First-principles data

Calculations on CsCl-type potassium fluoride (110) (11.2-Å-thick slab) with HLE17 yield an E_vac − E_CBM of 0.90 eV.